Relaxed structures from a DFT study of the reaction B-N + HBr → B-Br + H-N of one molecule with one B-N bond in amorphous SiBCN with 8% H (modelled as Si28B24N54C8H10)

They can include metastable forms, forms that only their symmetry keeps from distorting, and reference structures, such as a clean host or a free molecule. Many lattices were held, and may come from another functional. Learned potentials proposed many of the starting structures, and made any amorphous part.

A cell of the film after the reaction (24 B, 1 Br, 8 C, 11 H, 54 N and 28 Si atoms), relaxed in r2SCAN+rVV10:
126
Lattice="10.8707 -0.2289 -0.0519 -0.2231 10.5665 0.1916 -0.0563 0.1841 11.2328" pbc="T T T"
H 8.933 4.296 0.08
N 10.774 0.056 0.317
Si 4.955 7.134 0.422
N 2.204 1.1 0.631
N 3.263 4.343 0.603
H 2.51 3.673 0.698
Si 8.475 2.178 0.816
N 9.223 3.709 0.864
B 0.815 1.253 0.965
N 6.653 7.399 0.951
N 8.679 8.931 1.038
B 9.33 10.256 1.164
Si 5.652 3.024 1.52
N 3.822 6.844 1.618
N 8.975 0.768 1.71
N 6.963 2.01 1.699
N 4.142 10.167 1.673
Si 3.247 0.867 1.96
N 0.544 2.145 2.039
Si 3.887 5.145 2.019
B 9.299 4.3 2.184
Si 7.072 5.978 2.172
Si 7.541 8.466 2.29
C 5.761 4.644 2.431
N 4.301 2.224 2.494
N 8.662 5.496 2.552
Si 7.596 0.837 2.743
N 6.722 9.819 2.871
B 0.449 3.184 3.027
B 0.608 1.12 3.12
Si 5.018 9.68 3.09
N 10.015 3.562 3.203
Si 3.173 7.188 3.155
N 2.758 5.416 3.33
H 0.871 7.563 3.271
C 2.029 0.521 3.401
N 1.747 8.049 3.474
C 7.333 7.208 3.566
N 4.511 8.194 3.763
N 5.168 0.252 4.141
N 10.461 0.921 4.085
B 8.48 6.129 4.083
N 7.9 1.738 4.227
Si 4.724 1.857 4.185
B 2.299 1.882 4.297
Si 9.493 2.391 4.308
C 1.458 3.172 4.279
B 2.459 4.408 4.413
Si 6.191 4.52 4.393
Si 5.806 7.358 4.536
Si 1.568 9.43 4.462
N 5.128 5.813 4.776
N 9.721 6.65 4.829
H 10.372 5.867 4.939
N 7.769 5.035 4.988
N -0.051 9.508 5.122
H 5.038 10.369 5.248
B 0.091 0.346 5.26
N 3.371 1.794 5.276
C 5.76 2.905 5.287
B 7.096 2.075 5.397
N 3.238 4.508 5.598
B 3.986 5.764 5.615
B 0.646 2.589 5.67
N 10.165 2.882 5.841
Si 10.165 7.928 5.905
N 2.528 9.418 5.897
H 8.271 0.643 6.244
N 6.132 7.795 6.162
Si 2.758 0.5 6.26
C 0.932 1.145 6.388
Si 4.291 3.506 6.502
B 7.917 5.159 6.46
N 7.838 1.502 6.614
B 7.526 7.635 6.58
C 3.675 6.768 6.727
N 8.638 8.579 6.684
N 0.683 7.58 6.917
B 5.054 7.397 7.028
Si 2.391 8.043 6.991
Si 9.168 2.66 7.175
N 8.089 3.963 7.313
N 7.737 6.372 7.271
N 5.237 4.717 7.428
H 0.522 6.682 7.381
Br 5.899 10.004 7.415
N 3.672 0.363 7.656
N 3.535 2.865 7.936
B 7.123 1.013 7.961
B 4.281 5.758 8.086
Si 0.326 0.775 8.165
Si 6.594 3.981 8.185
Si 8.555 9.273 8.332
N 9.994 1.852 8.512
N 5.175 7.135 8.523
Si 4.503 1.579 8.556
N 2.924 8.643 8.597
N 10.189 9.607 8.632
N 8.16 0.226 8.74
C 6.256 2.172 8.653
B 2.626 10.098 8.717
Si 6.981 6.669 8.818
H -0.019 9.067 8.763
B 2.918 3.739 8.912
N 1.721 0.298 9.159
N 3.37 5.098 9.2
B 4.145 8.15 9.22
B 8.851 1.337 9.334
N 6.939 5.106 9.53
N 7.779 8.084 9.478
N 2.025 3.014 9.778
N 4.141 0.935 10.146
B 6.715 2.478 10.12
Si 2.463 1.398 10.23
N 8.09 2.077 10.386
H 1.471 3.551 10.436
B 5.969 4.797 10.547
B 3.708 5.133 10.613
N 4.419 8.565 10.585
N 5.001 5.797 10.948
N 5.887 3.418 10.997
Si 7.405 8.761 11.035
N 6.332 10.119 11.134
H 7.065 0.391 11.201
Si 4.634 10.194 11.231
H 0.064 10.357 11.172
